DFT results

We ran r²SCAN on LaC2BrO6 (C2/c) and found that its electron effective mass m* is 8.10 m_0.